First-principles data

ωB97M-V//ωB97X-D3(BJ) run on reaction Ni(C₂H₄)(CO)₂⁺(g) → Ni(CO)₂(g) + C₂H₄⁺(g) (remark: not checked against measurements; the double hybrid and the other functionals disagree) finished: dissociation energy at 0 K = 4.24 eV
ωB97M-V//ωB97X-D3(BJ) run on NO⁻ loss from Co(CO)₂(NO)(NH₃)⁻ to form Co(CO)₂(NH₃) in the gas phase (remark: not checked against measurements; spin-contaminated; the ion is at best metastable) finished: dissociation energy at 0 K = 2.01 eV